Calculated properties

Q: What does DFT (r2SCAN) give for the (0 0 1) surface of La-Rh-In compound LaRhIn2 in Cmcm (7.9 Å thick film)?
A: The calculated band gap is 0.00 eV.

Task: estimate the HSE12 result for the (10-11) surface of Ir-Pd-Sn compound IrPd2Sn4 in R-3m (10.8 Å thick film).
Answer: calculated band gap 0.00 eV

Task: estimate the HISS result for the V-Al compound V2Al3 in P4/m.
Answer: calculated band gap 0.00 eV

Q: What does hybrid DFT (HSE06) give for the (11-20) surface of Pt2Zn4AlSi in P-6m2 (10.4 Å film)?
A: The calculated band gap is 0.00 eV.